First-principles data

We ran TASK on a near-interface V_Ga for SiO2 on polar-face GaN (3.9 Å into the GaN from interface 2, the N face, (000-1), of GaN against SiO2, at a site bonded to 4 N) (remark: one site in one model; the defect moves or rebonds away from this site; not converged with the cell's size; an unsure charge correction; the same calculation in HSE06 missed its lab check) and found that its effective U for charge state +3 is 1.07 eV and its effective U for charge state +2 is -0.02 eV.
When interstitial oxygen near the interface between amorphous Al2O3 and bixbyite In2O3(001) (0.0 Å into the amorphous Al2O3 from interface 2, bonded to 2 Al + 1 O at charge +2, bonded to 4 In at charge -2) is calculated with TASK (remark: one site in one model; not converged with the cell's size; the same calculation in HSE06 missed its lab check), the effective U for charge state +1 is 0.24 eV.
When a Ga vacancy near the interface of pseudomorphic Al0.5Ga0.5N on GaN(0001) (6.2 Å into the GaN from interface 1, the Ga face, (0001), of GaN against Al0.5Ga0.5N, at a site bonded to 4 N) is calculated with TASK (remark: one site in one model; a broken-symmetry spin state; the same calculation in HSE06 missed its lab check), the effective U for charge state 0 is 0.80 eV.
We ran HISS on amorphous indium gallium zinc oxide (In:Ga:Zn = 2:1:2 in atomic ratio) with interstitial oxygen (at a site where it rests at charge 0 as a peroxide ion, with O bonded to Ga at 1.97 Å, In at 2.24 Å, and O bonded to Zn at 1.98 Å, Zn at 2.00 Å, Zn at 2.43 Å) (remark: a learned potential made the glass; not checked against measurements, and a related check on crystals missed; a single hole may be bound too weakly; one site in one model; a lower form exists; includes a lasting rearrangement of the glass) and found that its effective electron–electron correlation energy U is -0.95 eV.
We ran TASK on an O vacancy near the o-HfO2(100)/a-SiO2 interface (4.6 Å into the amorphous SiO2 from interface 2, at a site bonded to 2 Si) (remark: one site in one model; not converged with the cell's size; the same calculation in HSE06 missed its lab check) and found that its effective U for charge state +1 is -3.63 eV.
When substitutional N on an O site near the amorphous Al2O3/amorphous InGaZn4O7 interface (0.8 Å into the amorphous Al2O3 from interface 1, at a site bonded to 2 Al + 1 Zn) is calculated with TASK (remark: one site in one model; the same calculation in HSE06 missed its lab check), the effective U for charge state 0 is 1.97 eV.
We ran TASK on substitutional Al on an Hf site near the amorphous HfO2/amorphous InGaZn4O7 interface (1.0 Å into the amorphous HfO2 from interface 1, at a site bonded to 5 O) (remark: one site in one model; involves a charge at which the stack's own anions bond to each other; not converged with the cell's size; the same calculation in HSE06 missed its lab check) and found that its effective U for charge state 0 is -0.54 eV.
We ran HISS on substitutional C on the Si site near the SiO2/4H-SiC(11-20) interface (2.1 Å into the amorphous SiO2 from interface 2, at a site bonded to 4 O) (remark: one site in one model; includes a wider rearrangement of the stack; involves a charge that breaks a bond of the interface's own; the same calculation in HSE06 missed its lab check) and found that its effective U for charge state 0 is 0.88 eV.
We ran HSE06 on a Ga vacancy near the interface between Al2SiO5 and GaN(0001) (6.1 Å into the GaN from interface 1, the Ga face, (0001), of GaN against Al2SiO5, at a site bonded to 4 N) (remark: one site in one model; a broken-symmetry spin state; this method missed its lab check) and found that its effective U for charge state 0 is 0.62 eV.
When V_O defect in the interface region of SiO2 on Si(001) (3.1 Å into the amorphous SiO2 from interface 2, at a site bonded to 2 Si) is calculated with HSE06 (remark: one site in one model; the carrier is trapped on other atoms nearby; its rebonding leaves an atom further out short of a bond; the defect moves or rebonds away from this site; not converged with the cell's size; this method missed its lab check), the effective U for charge state +1 is -0.78 eV.
When a near-interface V_Ga for SiO2 on polar-face Al0.25Ga0.75N (3.9 Å into the Al0.25Ga0.75N from interface 2, the N face, (000-1), of Al0.25Ga0.75N against SiO2, at a site bonded to 4 N) is calculated with HISS (remark: one site in one model; the defect moves or rebonds away from this site; a broken-symmetry spin state; the same calculation in HSE06 missed its lab check), the effective U for charge state +1 is -0.35 eV.
When substitutional In on an Hf site near the amorphous HfO2/amorphous In2O3 interface (2.2 Å into the amorphous HfO2 from interface 1, at a site bonded to 6 O) is calculated with TASK (remark: one site in one model; involves a charge at which the stack's own anions bond to each other; the same calculation in HSE06 missed its lab check), the effective U for charge state 0 is -0.37 eV.
We ran TASK on interstitial hydrogen near the interfaces of a Hf0.5Zr0.5O2/SiO2 bilayer dielectric on Si(001) (0.6 Å into the amorphous SiO2 from interface 2, the first interface of SiO2 with Hf0.5Zr0.5O2, bonded to 1 O at charge +1, bonded to 1 Hf at charge -1) (remark: one site in one model; the H stays a proton, with its electrons on the stack's own atoms; its depth differs with its charge; the same calculation in HSE06 missed its lab check) and found that its effective U for charge state 0 is -2.31 eV.
When V_N near the Si3N4/GaN interface on the polar faces of GaN (1.8 Å into the amorphous Si3N4 from interface 2, the N face, (000-1), of GaN against Si3N4, at a site bonded to 3 Si) is calculated with TASK (remark: one site in one model; the same calculation in HSE06 missed its lab check), the effective U for charge state +2 is 0.81 eV, the effective U for charge state +1 is 1.42 eV and the effective U for charge state 0 is -1.43 eV.
When Pt on Si's site near the interface of pseudomorphic Si0.75Ge0.25 on Si(001) (1.9 Å into the Si from interface 1, at a site bonded to 4 Si) is calculated with HISS (remark: one site in one model), the effective U for charge state +1 is 0.31 eV, the effective U for charge state 0 is 0.64 eV and the effective U for charge state -1 is 0.44 eV.
When V_N defect in the interface region of Si2N2O on Si(001) (4.3 Å into the amorphous Si2N2O from interface 1, at a site bonded to 3 Si) is calculated with HISS (remark: one site in one model; the same calculation in HSE06 missed its lab check), the effective U for charge state 0 is 0.84 eV.